- NiRe on amorphous SiO2: r2SCAN with HSE06 band edges (remark: a learned potential made the glass; doubtful) hole Schottky barrier 5.015 eV
- crystalline W on amorphous HfSiO4, interfacial oxygen 2 nm⁻²: r2SCAN with HSE06 band edges (remark: a learned potential made the glass; doubtful) hole Schottky barrier 4.162 eV
- crystalline Nb3TaN4 on amorphous Al2O3, interfacial oxygen 2 nm⁻²: r2SCAN with HSE06 band edges (remark: a learned potential made the glass; doubtful) hole Schottky barrier 3.897 eV
- amorphous Zr0.7Ti0.3O2 on 4H-SiC: r2SCAN with hybrid band edges (remark: a learned potential made the glass) hole tunneling barrier 1.879 eV